formula  space group  system  functional  remark  result
Al5Bi2AsSe3  Pmm2  -  hybrid DFT (HSE06)  -  energy of mixing from Al5As3Se3 and Al5Bi3Se3 in the Pmm2 structure 16.90 meV/atom
Al7N3Sb4  R3  on the lattice of Ga7N3Sb4  GW (G0W0 from HSE06)  -  calculated band gap 1.48 eV
Ba2HfZrP4  P2/m  -  hybrid DFT (HSE06)  -  density of states within about 0.2 eV of the Fermi level 0.078 states/eV per atom
Na2CuAsS4  I-42m  -  DFT-PBEsol  without LO-TO splitting  highest zone-center phonon 373 cm-1